DFT results

We ran r2SCAN+rVV10 on a surface Ru atom (bonded to 6 Al and 4 Ru, and to 2 Cl of the adsorbate; 0.2 Å above the adsorbate-free surface's top heavy atom) beside reacted GeCl4 (split into ClGe (on Ru) and 3 × Cl (on Al and Ru)) on bare RuAl(110) (coverage 1.00 per nm²) (remark: other products may be lower) and found that its d$_{min}$(Ru–Al) is 2.55 Å, its longest Ru–Al bond length is 2.74 Å, its lower end of the Ru–Ru bond-length range is 2.93 Å, its maximum bond distance r$_{max}$(Ru–Ru) is 3.16 Å, its shortest Ru–Cl bond length to the adsorbate is 2.49 Å and its d$_{max}$(Ru–Cl_ads) is 2.50 Å. When the bcc Mo(110) / 11 atomic planes of Ta-terminated rock-salt TaN(111) / bcc Mo(110) junction (listed from the bottom up, matched at 6:5:6 surface cells, strained by up to 0.9%, each crystal's close-packed rows turned from the last one's by 19° then 19°) is calculated with PBEsol + Landauer transport (remark: the same calculation in r2SCAN missed its lab check on sharp joins of pure metals; an idealized interface), the RA is 2.55 fΩ m², the mean electron reflectance is 75.7 % and the conductance per area from the Landauer formula is 0.2970 ×10¹⁵ S/m². We ran r2SCAN meta-GGA on an In atom (bonded to 6 O at 2.13 to 2.36 Å) in a-InGaZnO$_{4}$ (cooling rate 3 K/ps) (quenched, defect-free, sample ID 4) (remark: such values missed their lab check, which had only other elements; a learned potential made the glass) and found that its ¹¹⁵In nuclear quadrupole coupling constant (C_Q) is 246 MHz and its asymmetry η$_{Q}$ of the quadrupole coupling tensor is 0.08. We ran DFT-LDA on AlN (wurtzite), B content 4.17% of cation sites ((0001) film under -3% biaxial strain, one quasirandom Al$_{46}$B$_{2}$N$_{48}$ supercell, lowest of the unconstrained polarization-reversal paths found, 48 f.u. reversed) (remark: not checked against measurements) and found that its polarization switching barrier is 100.3 meV per formula unit. When a single gas-phase pair of neutral B and C atoms (head-on approach along the lowest potential curve found, at the stated c.m. energy) is calculated with scalar-relativistic Hartree-Fock (remark: not checked against measurements), the distance of closest approach r$_{0}$ at E = 1000 eV is 0.1772 Å and the distance of closest approach r$_{0}$ at E = 3000 eV is 0.0879 Å. We ran r2SCAN meta-GGA on In-Ga-Zn-O in the amorphous phase, cation composition In:Ga:Zn = 3:1:1 (remark: a learned potential made the glass) and found that its average In-O bond length is 2.182 Å, its average Ga-O bond length is 1.900 Å, its average Zn-O bond length is 2.007 Å, its average coordination number of In is 5.52, its average coordination number of Ga is 4.41 and its average coordination number of Zn is 4.17. When monoclinic P21/c Hf$_{0.5}$Zr$_{0.5}$O$_{2}$ doped with 9.38% Ge on the cation sites (unstressed, disorder represented by a single Zr$_{15}$Hf$_{14}$Ge$_{3}$O$_{64}$ quasirandom cell) is calculated with HSE06 hybrid DFT, the mean strain-clamped static permittivity, electronic plus ionic is 18.4, the ε$_{min}$^S (static, smallest principal value) is 15.9, the middle principal static relative permittivity at fixed strain is 18.8 and the largest principal static dielectric constant at fixed strain is 20.6. When the oxygen monovacancy in the near-interface region of nitrogen-incorporated SiO$_{2}$ on the 4H-SiC polar faces (in amorphous SiO$_{2}$, 3.9 Å from interface 1 (nitrided SiO$_{2}$ on Si-face 4H-SiC(0001)), site bonded to 2 Si) is calculated with TASK (remark: one site in one model; not converged with the cell's size; the same calculation in HSE06 missed its lab check), the effective Hubbard correlation energy U of the defect at charge +1 is -1.15 eV. We ran r2SCAN+rVV10//rev-vdW-DF2 on Al(CH$_{3}$)$_{2}$Cl* + TiCl$_{4}$* -> Al(CH$_{3}$)$_{2}$Cl$_{2}$* + TiCl$_{3}$* on Al-terminated Al$_{3}$Ti (110) (remark: the same calculation in rev-vdW-DF2 missed its lab check; an adsorbate has partly split; close to its periodic image, so may depend on the cell's size) and found that its barrier height from the separately adsorbed reactants is 1.16 eV. When polar orthorhombic (Pca21) ZrO2 with Y on 6.25% of the cation sites and Nb on 6.25% of the cation sites (stress-free, one quasi-random Zr28Y2Nb2O64 cell, single domain, axis 1 the long one and 3 along the polarization as counted from fluorite) is calculated with r2SCAN meta-GGA (remark: not checked against measurements), the stiffness tensor element c$_{11}$ is 331 GPa, the stiffness tensor element c$_{22}$ is 376 GPa, the stiffness tensor element c$_{33}$ is 369 GPa, the stiffness tensor element c$_{23}$ is 122 GPa, the stiffness tensor element c$_{13}$ is 96 GPa and the stiffness tensor element c$_{12}$ is 125 GPa. When an O atom (bonded to 2 Ga and 2 Zn; 3.18 Å from the defect) at an O vacancy (charge 0; the missing O was bonded to 1 In and 2 Ga; nearest metals In at 1.4 Å, Ga at 2.0 Å, Ga at 2.5 Å, Zn at 3.5 Å and Ga at 3.5 Å) in amorphous mixed oxide of indium, gallium and zinc in the atomic proportions 2:3:1 is calculated with HSE06 on r2SCAN geometries (remark: such values missed their lab check; a learned potential made the glass), the oxygen-17 quadrupolar coupling C_Q is -2.39 MHz. When manganese diffusing by the vacancy mechanism in nickel monoaluminide (NiAl) (Pm$\bar{3}$m, cubic) (on the Ni sublattice, in a pair with one Ni vacancy) is calculated with r2SCAN meta-GGA (remark: not checked against measurements; an upper bound; activation energies built on it missed their lab check), the activation energy for migration in three dimensions is 2.87 eV and the E$_{saddle}$,max (solute hops) − E$_{min}$ (solute–vacancy pair) is 1.95 eV. We ran r2SCAN-D4/SMD//B3LYP-D4 with no outer waters on the aqueous equilibrium [MoO3(OH)]⁻ + C6H5NO2 ⇌ [MoO3(C6H4NO2)(H2O)]⁻ (ligand, in any protonation state: picolinate) (remark: not checked against measurements, and ωB97M-V/SMD's mean absolute error on binding constants is 8.1 log units) and found that its common logarithm of the reaction equilibrium constant at 25 °C is 1.2. We ran transition-state theory on optB88-vdW//r2SCAN+rVV10 on 3-hexyne adsorbed on amorphous TiO2 with 4.1 OH per nm² (1.46 nm² cell, gas at 10 Pa) (remark: not checked against measurements; one patch of a glass that a learned potential made) and found that its log10 of the equilibrium fractional coverage by the intact molecule at 250 °C, ignoring reactions is -3.2. We ran r2SCAN meta-GGA on molybdenum disilicide (MoSi$_{2}$) (I4/mmm, tetragonal) (C11b-type, pure shear on (110) along [1$\bar{1}$1] (other stresses relaxed) with a constant 2 GPa hydrostatic tensile preload, stress and strain zeroed at the preload) and found that its frequency of the softest non-translational phonon mode in a small supercell under 21% shear strain (negative values denote imaginary modes) is 1.09 THz. We ran transition-state theory on r2SCAN+rVV10 on the reaction Ru(chd)(CO)3 → C9H7O3Ru* + H* (by C-H scission; Ru(chd)(CO)3 = tricarbonyl(1,3-cyclohexadiene)ruthenium) at a full inhibitor layer of pyridine (bound by pyridine → pyridine*; 2.5 per nm²) on clean (0001) surface of ruthenium (10 Pa gas pressure, 1.57 nm² cell) (remark: not checked against measurements; no path to this product was searched; the inhibitors move aside, over an unknown barrier; with estimated vibrations) and found that its log10 of the site-normalised net rate (s⁻¹) at 150 °C, parallel reactions not considered is -14.6, its log10 of the site-normalised net rate (s⁻¹) at 250 °C, parallel reactions not considered is -12.6 and its log10 of the site-normalised net rate (s⁻¹) at 350 °C, parallel reactions not considered is -11.2. When C54 TiSi2(001) under a thin melt-quenched Ta layer (layer of 26 atoms per nm², mean of 2 samples, 157 Å² surface cell, with a the shortest axis and c the longest) is calculated with r2SCAN meta-GGA (remark: a learned potential made the layer; the bare face reconstructs in this cell), the average Si–Ta bond length between deposited atoms and the substrate is 2.72 Å and the average Ti–Ta bond length between deposited atoms and the substrate is 3.05 Å. When an O atom (bonded to C; O-C 1.18 Å) of intact adsorbed CoCp(CO)2 on clean CoSi$_{2}$(111) surface with Si–Co–Si trilayer termination (surface concentration Γ = 0.91 nm⁻²) is calculated with PBEsol ΔSCF on r2SCAN+rVV10 geometries (remark: its lab check passed, but had no case like this; partly dissociated, with a bond stretched by over 18%), the binding energy of the O 1s photoemission line (zero at the Fermi level, calibrated using one measured line) is 531.26 eV. We ran scalar-relativistic r2SCAN on an isolated pair of neutral Zn and In atoms (lowest electronic state found, positive if the In end is positive) and found that its μ(R = 1.3 Å) is 0.10 D, its μ(R = 1.4 Å) is 0.07 D, its μ(R = 1.5 Å) is 0.00 D, its μ(R = 1.6 Å) is -0.11 D, its μ(R = 1.8 Å) is -0.21 D and its μ(R = 2 Å) is -0.25 D. We ran LAK on r2SCAN geometries on a Zn atom (bonded to 3 O; 3.61 Å from the defect) at an O vacancy (charge +2; the missing O was bonded to 2 In and 2 Zn; nearest metals In at 2.0 Å, Zn at 2.4 Å, In at 2.7 Å, Zn at 2.8 Å and In at 3.4 Å) in amorphous In-Ga-Zn oxide (In:Ga:Zn = 4:1:1) (remark: such values missed their lab check; a learned potential made the glass; includes a lasting rearrangement of the glass) and found that its ⁶⁷Zn quadrupolar coupling constant C_Q is 56.6 MHz. When a substrate-free HfO$_{2}$ film 6 cation layers thick, cut parallel to the (001) plane of the antipolar Pbca crystal (indexed in a 10.0 × 5.2 × 5.0 Å basis, double-sided H$_{2}$O adsorption, 2 per side per 52 Å² cell) is calculated with r2SCAN+rVV10 (remark: not checked against measurements; sensitive to the arrangement of H), the effective CN in cation plane 1, counted from the surface of higher vacuum energy is 6.2, the effective CN in cation plane 2, counted from the surface of higher vacuum energy is 6.8, the effective CN in cation plane 3, counted from the surface of higher vacuum energy is 6.8, the effective CN in cation plane 4, counted from the surface of higher vacuum energy is 6.8, the effective CN in cation plane 5, counted from the surface of higher vacuum energy is 6.8 and the effective CN in cation plane 6, counted from the surface of higher vacuum energy is 6.2. When the gas-phase dissociative ionization e⁻ + AlFBr → AlF + Br⁺ + 2 e⁻ is calculated with PBE0-D3(BJ)//ωB97X-D3(BJ) (remark: not checked against measurements), the thermodynamic threshold (T = 0 K) is 14.11 eV. We ran rev-vdW-DF2 on the reaction RhO(chd)* → Rh(chd)* + O* on Rh(111) (chd: 1,3-cyclohexadiene) (remark: this method missed its lab check) and found that its reaction barrier measured from the adsorbed reactant is 0.09 eV. We ran HSE06 (partly with r2SCAN force constants) + T-matrix and Boltzmann transport on interstitial Ar in diamond cubic Si (Fd-3m) (neutral) (remark: the same calculation in r2SCAN missed its lab check) and found that its phonon thermal conductivity at 300 K and a defect density of 1 × 10¹⁷ cm⁻³ is 174 W/m-K, its lattice thermal conductivity κ$_{L}$ (300 K, 1e18 defects/cm³) is 171 W/m-K, its 300 K lattice thermal conductivity at a defect density of 1E19 cm-3 is 152 W/m-K, its lattice thermal conductivity at 300 K for a defect concentration of 1 × 10²⁰ cm⁻³ is 93.3 W/m-K and its 300 K lattice thermal conductivity at a defect density of 1E21 cm-3 is 38.9 W/m-K. We ran LAK on r2SCAN geometries on ZnO (space group P63mc) doped with 2.6×10²¹ cm⁻³ H (6.25% of the O sublattice) (periodically repeated neutral impurity with 3m point symmetry, at the pure host's r2SCAN lattice constants, SOC not included) (remark: the same calculation in HSE06 missed its lab check; another form is close in energy, and other methods may prefer it) and found that its band-filling shift of the absorption edge for as many electrons in the rigid bands of the dopant-free host is 1.965 eV, its rigid-band electron optical effective mass of the undoped host at equal carrier density is 0.579 m₀ and its ħω_p (unscreened, undoped host in the RBA, equal electron density) is 2.51 eV. When Al vacancy in Al5Mo (R-3c) (the 12c Al site) is calculated with r2SCAN + dilute-defect thermodynamics (remark: not checked against measurements), the effective defect formation energy in the stoichiometric compound at low temperature is 1.15 eV. When an O atom (bonded to 1 Ga and 2 Zn at 1.85 to 1.93 Å) in amorphous mixed oxide of indium, gallium and zinc in the atomic proportions 1:3:2 (quenched, defect-free, sample ID 2) is calculated with r2SCAN with semicore states (remark: such values missed their lab check; a learned potential made the glass), the oxygen-17 quadrupolar coupling C_Q is 4.13 MHz. When a Pca2_1 Hf$_{0.5}$Zr$_{0.5}$O$_{2}$ (001) slab in vacuum (6 cation layers) (polar axis: c, ordering: alternate Hf/Zr planes, positive face: F⁻ added, negative face: O → F, count on each face: 1 per 26 Å² cell) is calculated with r2SCAN+rVV10 (remark: not checked against measurements), the surface formation energy (mean of both faces, relative to the crystal and free HF and H2O at 0 K) is 1.27 J m-2, the energy with respect to the bulk monoclinic (P21/c) phase and isolated HF and H$_{2}$O molecules at 0 K is 388.6 meV per cation, the E$_{rel}$ of the parent crystal (reference: bulk monoclinic P21/c) is 39.3 meV per cation and the vacuum-level shift on going from the negatively to the positively polarised face is -0.94 eV. We ran r2SCAN meta-GGA on the Σ5 (310)[001] symmetric tilt grain boundary in bcc V (remark: this method missed its lab check) and found that its grain boundary energy per unit area is 1.2 J m-2 and its ΔV/A is 0.14 Å. We ran optB88-vdW//rev-vdW-DF2 on the dissociation step SiH$_{3}$SiH$_{2}$(a) → SiH$_{3}$(a) + SiH$_{2}$(a) on the Si-terminated C49-TiSi$_{2}$(021) slab (bulk cell with a < c < b) (remark: the same calculation in rev-vdW-DF2 missed its lab check) and found that its reaction barrier measured from the adsorbed reactant is 0.59 eV. When copper substituting for carbon in zirconium carbide (ZrC) (Fm$\bar{3}$m, cubic) (rich conditions defined by equilibrium with the elemental solids or by vacancy formation energies falling to zero, other intermetallic or compound phases disregarded) is calculated with PBEsol on r2SCAN geometries (remark: not checked against measurements), the defect formation energy of dissolved Cu, Zr-rich chemical potentials, bulk Cu reference is 1.87 eV and the defect formation energy of dissolved Cu, C-rich chemical potentials, bulk Cu reference is 2.84 eV. We ran r2SCAN meta-GGA on the hydrogen interstitial in zinc-blende silicon carbide (charge state -1) and found that its isotropic on-site force constant of H is 7.2 eV/Å².